Simulation summary

Calculations on tin(II) selenide [Cmcm, No. 63] with HSE06 yield a theoretical band gap of 0.8 eV. In the lab, SnSe (orthorhombic, Pnma) shows a band gap of 0.9 eV.